First-principles data

formula & space group & theory & G [GPa] & Young's modulus [GPa] \\
\hline
TiB2O5 & P2_1/c, no. 14 & DFT-r2SCAN & 127 & 315 \\